At the r²SCAN+rVV10 level, WC-type ZrSe (P-6m2) shows a bulk modulus B<sub>0</sub> of 130 GPa.
At the r2SCAN meta-GGA level, Ti3Ni7 (C2/m) shows a formation enthalpy of -0.4 eV atom⁻¹.
At the r2SCAN meta-GGA level, rhombohedral Fe<sub>2</sub>Rh<sub>2</sub>Ga (R-3m) shows a modulus of rigidity (G) of 76 GPa and a Young modulus of 203 GPa.
According to r2SCAN meta-GGA, monoclinic Pd<sub>4</sub>Ag<sub>3</sub> (C2/m) (slab: large) (remark: +1.11 eV and +0.70 eV on other faces) has a difference in adsorption energies (H minus S) at the r²SCAN level of 0.95 eV.